First-principles data

r2SCAN predicts that orthorhombic Ba2Cu2Se3 [#62] has a formation energy per atom of -1.37 eV/atom.
r2SCAN predicts that tetragonal Mn4NbN4 [#111] has an average volume per atom of 12.7 Å³/atom.
r2SCAN gives the (101) surface plane of orthorhombic V3CoNi2Si3 [#62] a surface formation energy of 2.55 J/m².
r2SCAN gives trigonal LiY [#164] a net spin moment of 0.00 μ_B/atom.
r2SCAN predicts that orthorhombic Ca3RuCu2 [#47] has an average volume per atom of 24.3 Å³/atom.
r2SCAN gives orthorhombic CoPd5Ge3 [#38] (no spin) a volumetric mass density of 10.07 g/cc, an atomization energy per atom of 4.42 eV/atom and a density of states at the Fermi energy of 0.289 per eV per atom.
DD-RSH-CAM with spin-orbit coupling gives orthorhombic strontium carbonate [#63] a calculated smallest vertical gap relative to the band gap Eg, both from DD-RSH-CAM of 0.15 eV.
r2SCAN predicts that the (01-15) surface plane of rhombohedral boron subphosphide [#166] (remark: may be polar) has a surface formation energy of 3.37 J/m².
r²SCAN+rVV10 gives monoclinic Zr2WO7 [#12] a volumetric mass density of 5.53 g/cc, an E_compound − E_competing phases of 164 meV atom⁻¹ and an atomization energy per atom of 7.08 eV/atom.
r2SCAN predicts that monoclinic KNiP2O7 [#14] has a shear modulus of elasticity of 42 GPa and a Young's modulus (Y) of 104 GPa.
r²SCAN+rVV10 predicts that monoclinic SiSe3 [#9] has an average volume per atom of 27.4 Å³/atom.
a learned potential, on a structure that the potential relaxed and DFT didn't predicts that rhombohedral Al4Si4C7 [#166] has an equilibrium volume V0 from ML force field relaxation only (no DFT relaxation) of 10.78 Å³/atom, a MLFF formation energy E_form of the MLFF-optimised structure without DFT re-optimisation of -0.246 eV/atom and a machine-learned force field energy above the hull of competing phases (MLFF-optimised geometry, not optimised by DFT) of 76 meV atom⁻¹.
r²SCAN+U gives hexagonal SrRuO5 [#181] (remark: the magnetic order is undecided) a net spin moment of 0.05 μ_B/atom.
r²SCAN+rVV10 predicts that monoclinic BiMnRhSe4 [#12] has a formation energy per atom of -0.56 eV/atom.
r2SCAN gives V6Fe12Ga5Ge [Cmmm] a bulk modulus B0 of 160 GPa.
r2SCAN predicts that the (111) surface of Ag3In(PO4)2 [C2/m] (remark: may be polar) has a surface formation energy of 0.59 J/m².
r2SCAN predicts that hexagonal GaCr2VN2 [#187] has a bulk modulus B0 of 192 GPa.
G0W0@r²SCAN (with r²SCAN's spin-orbit coupling added) predicts that monoclinic YBiO4 [#13] has a calculated direct bandgap Eg,dir (G0W0 with SOC) of 2.34 eV and a lowest direct bandgap relative to the fundamental bandgap (one-shot GW with spin-orbit interaction) of 0.06 eV.
r2SCAN predicts that tetragonal Cu3Zn2O5 [#131] has a calculated energy gap of 0.71 eV.
r²SCAN+U gives tetragonal vanadium dioxide [#141] a shear modulus of elasticity of 66 GPa and a Young's modulus (Y) of 174 GPa.
r2SCAN predicts that YAuF6 [P422] has a net spin moment of 0.00 μ_B/atom.
r2SCAN gives orthorhombic SrMg3In [#62] a formation energy per atom of -0.19 eV/atom.
PBEsol predicts that orthorhombic Zr12Co4C11N [#47] has a maximum local magnetic moment of 1.02 μ_B, a magnetic polarization J of 0.00 T, an absolute DOS spin polarization at EF of 0.00 % and an energetic preference for ferromagnetism over the lowest-lying alternative ordering of -19 meV per magnetic atom.
HSE06 predicts that monoclinic NaSrGd2Y3O5Cl6 [#8] has a formation energy per atom of -2.90 eV/atom.
r2SCAN predicts that hexagonal W2FeB6 [#194] has a calculated energy gap of 0.00 eV.
HSEsol predicts that orthorhombic Na4Li7Cu3SnTe9 [#20] has a net spin moment of 0.00 μ_B/atom.
r²SCAN+U gives monoclinic MoTcO5 [#5] a volumetric mass density of 4.44 g/cc and an E_compound − E_competing phases of 219 meV atom⁻¹.
r²SCAN+U predicts that orthorhombic MnTiIrO6 [#33] has a net spin moment of 0.22 μ_B/atom.
r²SCAN+rVV10 gives hexagonal BaAgBi [#194] a net spin moment of 0.00 μ_B/atom.
r²SCAN+U gives monoclinic Fe23O32 [#12] a net spin moment of 0.55 μ_B/atom.
HSE06, with r²SCAN's spin-orbit correction predicts that Zn4In2AsPTe4 [Pmm2] (light: sun, lifetime: 1, gap: HSE06, bands: semilocal) has a calculated band-gap energy (Eg) in the PV cell of 1.46 eV.
r2SCAN predicts that the (101) surface of Bi2TeO6 [Cmce] has a surface formation energy of 0.95 J/m².